Simulation summary

compound, space group, case, functional, remark, result
zincblende ZnSe, -, "As_Se center, M_tot = 0 μ_B at q = +1, M_tot = 1 μ_B at q = 0", HISS, this method missed its lab check, E(+1/0) - E_VBM 0.40 eV; E_CBM - E(+1/0) 2.46 eV
PbZrO3, Pbam, "Hf on Pb's site, on the 4g site with 4 O neighbours at a mean 2.50 Å", HSE06 hybrid DFT, "spin-orbit coupling matters here, and is left out; less sure for a partly filled d or f shell; the host's gap is unsure", E(+2/0) - E_VBM 3.27 eV; E_CBM - E(+2/0) 0.65 eV
4H-SiC, #186, "Ru_i center, M_tot = 1 μ_B at q = -1, M_tot = 0 μ_B at q = -2", HISS, this method missed its lab check, E(-1/-2) - E_VBM 2.88 eV; E_CBM - E(-1/-2) 0.80 eV
B4 ZnO, -, "(Ag_Zn–S_O) defect complex, minimum-energy configuration at every charge state", HSE06 hybrid DFT, its two charges lie on unlike sites or axes; not checked against measurements, E(0/-1) - E_VBM 1.57 eV; pressure coefficient of the (0/-1) charge transition level with respect to the valence band edge -1 meV/GPa; pressure derivative of the (0/-1) level depth below the conduction-band minimum 17 meV/GPa
wurtzite GaN, #186, "(Li_Ga–Mg_Ga) defect complex, spin state with total moment 1 μB for defect charge 0 and 2 μB for defect charge -1, metastable form of the defect at charge -1", DD-r2SCAN, -, E(0/-1) - E_VBM 2.92 eV; E_CBM - E(0/-1) 0.77 eV
HfZrO4, #7, "(C_O–La_Hf) defect complex, atomically ordered alloy, global-minimum geometry for each charge state q", r2SCAN meta-GGA, not checked against measurements, E(+1/-1) - E_VBM 2.36 eV; pressure coefficient of the (+1/-1) charge transition level with respect to the valence band edge 1 meV/GPa; pressure derivative of the (+1/-1) level depth below the conduction-band minimum 12 meV/GPa
Ge-I, -, "(V_Ge–H_i) defect complex, minimum-energy configuration at every charge state", HSE06 hybrid DFT, the spin is unsure, E(0/-1) - E_VBM 0.17 eV; pressure coefficient of the (0/-1) charge transition level with respect to the valence band edge 2 meV/GPa; pressure derivative of the (0/-1) level depth below the conduction-band minimum 49 meV/GPa
diamond cubic Si, #227, "defect pair of substitutional Au and an interstitial vanadium atom, M_tot = 2 μ_B at q = 0, M_tot = 3 μ_B at q = -1", HISS, this method missed its lab check, E(0/-1) - E_VBM 0.89 eV; E_CBM - E(0/-1) 0.53 eV
cubic GaAs, -, "(V_Ga–H_i) defect complex, M_tot = 2 μ_B at q = 0, M_tot = 1 μ_B at q = -1", HISS, the spin is unsure; this method missed its lab check, E(0/-1) - E_VBM 0.34 eV; E_CBM - E(0/-1) 1.38 eV
α-quartz SiO2, -, "(C_O–Li_i) defect complex, spin state with total moment 1 μB for defect charge +2 and 2 μB for defect charge +1, metastable form of the defect at charge +2", HISS, one charge is never the lowest (negative U); it has rearranged away from the named sites; the pair isn't bound at some charges; this method missed its lab check, E(+2/+1) - E_VBM 1.36 eV; E_CBM - E(+2/+1) 7.62 eV
orthorhombic MgZnO2, #26, "Mo_Mg center, ordered alloy", HSE06 hybrid DFT, a less sure level; may be too deep; less sure for a partly filled d or f shell; a charge may not be stable; the host's gap may be too narrow, E(+2/+1) - E_VBM 3.64 eV; E_CBM - E(+2/+1) 0.22 eV; E(+1/0) - E_VBM 3.72 eV; E_CBM - E(+1/0) 0.14 eV
interstitial Ni in amorphous TiSi2O6, -, averaged over cells with only the lowest-energy site of each counted, HSE06 on r2SCAN geometries, not checked against measurements; a learned potential made the glass; an electronic state is unsure, E(+1/0) - E_VBM 4.35 eV
ferroelectric LiTaO3, -, Re_Ta center, r2SCAN with HSE06 band edges, "spin-orbit coupling matters here, and is left out; less sure for a partly filled d or f shell; a charge may not be stable; the host's gap is unsure", E(+1/0) - E_VBM 3.15 eV; E_CBM - E(+1/0) 2.28 eV; E(0/-1) - E_VBM 3.38 eV; E_CBM - E(0/-1) 2.06 eV
anatase TiO2, #141, "Cu_Ti center, M_tot = 3 μ_B at q = 0, M_tot = 2 μ_B at q = -1", HISS, the same atoms are lower as another defect; the host itself traps this carrier about as well; this method missed its lab check, E(0/-1) - E_VBM 1.38 eV; E_CBM - E(0/-1) 3.08 eV
free-standing puckered GeS ML with F at one S site, -, -, r2SCAN+rVV10 with spin–orbit coupling, the same atoms are lower as another defect; such values missed their lab check, E(0/-1) - E_VBM 1.28 eV; E_CBM - E(0/-1) 0.68 eV; absolute (0/-1) transition level (vacuum level = 0) -4.06 eV
InAlP2, P-4m2, Bi on Al's site, DD-RSH-CAM, "spin-orbit coupling matters here, and is left out; a charge may not be stable", E(0/-1) - E_VBM 2.32 eV; E_CBM - E(0/-1) 0.05 eV
YAG (Y3Al5O12), -, Ta_i center, HSE06 hybrid DFT, "a lower state may be missing; spin-orbit coupling matters here, and is left out; less sure for a partly filled d or f shell; the host's gap may be too narrow; this method missed its lab check", E(+1/0) - E_VBM 5.54 eV; E_CBM - E(+1/0) 0.75 eV; E(0/-1) - E_VBM 6.06 eV; E_CBM - E(0/-1) 0.23 eV
bixbyite Dy2O3, -, "Nb_Dy center, 8a site, CN = 6 (O), d_avg = 2.28 Å", r2SCAN with HSE06 band edges, less sure for a partly filled d or f shell; the host's gap may be too narrow, E(+2/+1) - E_VBM 3.65 eV; E_CBM - E(+2/+1) 1.80 eV; E(+1/0) - E_VBM 4.52 eV; E_CBM - E(+1/0) 0.94 eV; E(0/-1) - E_VBM 4.99 eV; E_CBM - E(0/-1) 0.46 eV
ferroelectric LiNbO3, R3c, Br on O's site, r2SCAN with HSE06 band edges + a polaron self-interaction correction, the host's gap is unsure; this method missed its lab check, E(+1/0) - E_VBM 4.33 eV; E_CBM - E(+1/0) 0.70 eV
zincblende ZnS, #216, H_S center, G0W0@r2SCAN + r2SCAN relaxation energies, the host's gap may be too narrow; not converged with the cell's size; not checked against measurements, E(+1/-1) - E_VBM 2.81 eV
monoclinic Ga2O3, -, "S_O center, O site surrounded by 3 Ga atoms averaging 1.91 Å away, m_tot(q = +1) = 1 μB, m_tot(q = 0) = 0 μB", r2SCAN meta-GGA, one charge is never the lowest (negative U); this method missed its lab check, E(+1/0) - E_VBM 0.38 eV; E_CBM - E(+1/0) 2.64 eV
wurtzite AlN, #186, "Hf_Al center, M_tot = 0 μ_B at q = +1, M_tot = 1 μ_B at q = 0", HSE06 hybrid DFT, -, E(+1/0) - E_VBM 4.94 eV; E_CBM - E(+1/0) 0.66 eV
zircon (ZrSiO4), -, Ta_Si center, DD-RSH-CAM, "spin-orbit coupling matters here, and is left out; less sure for a partly filled d or f shell; the carriers may be the host's own; a charge may not be stable; this method missed its lab check", E(0/-3) - E_VBM 7.11 eV; E_CBM - E(0/-3) 0.89 eV
an adatom of Zr on free-standing monolayer ZrNCl (β), -, -, dielectric-dependent range-separated hybrid r2SCAN, "a shallow level, mostly set by the cell's size; depends on the cell's size; the same atoms are lower as another defect; such values missed their lab check", E(+1/0) - E_VBM 3.11 eV; E_CBM - E(+1/0) 0.77 eV; absolute (+1/0) transition level (vacuum level = 0) -4.86 eV
Ge4Se3S, P-1, "Mo on Ge's site, an ordered alloy, on the 2i site with 1 S + 2 Se neighbours at a mean 2.53 Å", HSE06 hybrid DFT, less sure for a partly filled d or f shell; a charge may not be stable, E(-1/-2) - E_VBM 1.32 eV; E_CBM - E(-1/-2) 0.14 eV
rhombohedral YOF, #166, Au_i center, DD-RSH-CAM, "a lower state may be missing; the guest may have taken a host atom's site; spin-orbit coupling matters here, and is left out; less sure for a partly filled d or f shell; the host's gap may be too wide; this method missed its lab check", E(+1/-1) - E_VBM 5.65 eV; E_CBM - E(+1/-1) 2.87 eV
wurtzite CdSe, #186, Be_Cd center, DD-RSH-CAM, "spin-orbit coupling matters here, and is left out; a charge may not be stable", E(+2/0) - E_VBM 0.06 eV; E_CBM - E(+2/0) 2.05 eV
diamond (C), -, "Ag_C center, M_tot = 2 μ_B at q = +1, M_tot = 3 μ_B at q = 0", DD-r2SCAN, the spin is unsure, E(+1/0) - E_VBM 1.54 eV; E_CBM - E(+1/0) 4.04 eV
baddeleyite (ZrO2), -, Mo_Zr center, DD-RSH-CAM, less sure for a partly filled d or f shell, E(+2/+1) - E_VBM 2.58 eV; E_CBM - E(+2/+1) 3.74 eV; E(+1/0) - E_VBM 3.10 eV; E_CBM - E(+1/0) 3.23 eV
added Ti atom in a-SiCN:H (H content 21 at.%), -, averaged over cells with only the lowest-energy site of each counted, PBEsol on r2SCAN geometries, not checked against measurements; the glass is a bond-switching model; the guest binds to a flaw of the glass in some cells; inside a band, E(+4/+2) - E_VBM -0.62 eV
interstitial Mo inside the layer in free-standing monolayer MoSi2N4, -, -, r2SCAN+rVV10, the same atoms are lower as another defect; such values missed their lab check, E(+1/0) - E_VBM 0.47 eV; E_CBM - E(+1/0) 1.43 eV; absolute (+1/0) transition level (vacuum level = 0) -5.00 eV; E(0/-1) - E_VBM 2.22 eV; E_CBM - E(0/-1) -0.31 eV; absolute (0/-1) transition level (vacuum level = 0) -3.26 eV
OH on Se's site in free-standing monolayer SnSe (puckered), -, -, r2SCAN+rVV10, an unsure charge correction; such values missed their lab check, E(-1/-2) - E_VBM 1.90 eV; E_CBM - E(-1/-2) -0.51 eV; absolute (-1/-2) transition level (vacuum level = 0) -2.76 eV